DFT results

ordered Ge1.5Si1.5N4 in R3, V_N^0 center (next to 3 Ge), supercell of 28 atoms by PBE -> average outward relaxation of the first-neighbor shell around the defect -0.129 Å, maximum displacement of a host atom from its unrelaxed position 0.130 Å